An O atom (bonded to 2 In and 1 Ga; 3.70 Å from the defect) at an O vacancy holding two H (charge +2; as one H on metal and a hydroxyl; the missing O was bonded to 3 Ga; nearest metals Ga at 1.6 Å, Ga at 2.1 Å, Ga at 2.7 Å, Ga at 2.9 Å and In at 3.4 Å) in a-InGaZnO4 (cooling rate 3 K/ps) was studied in HSE06 on r2SCAN geometries (remark: such values missed their lab check; a learned potential made the glass; includes a lasting rearrangement of the glass), where its quadrupole coupling C_Q of ¹⁷O equals 4.71 MHz.